Computed values

hexagonal InN [P6_3mc], mixed threading dislocation, Burgers vector 1/3⟨11-23⟩, line along [0001], glide plane (1-100), core structure: 5/7 ring, dipole array with cores 21 Å apart | HSE06 on r²SCAN geometries (remark: not checked against measurements; the cell has little or no gap, so it may not be converged; an electronic state is unsure) | line energy (core and elastic parts) 2.856 eV/Å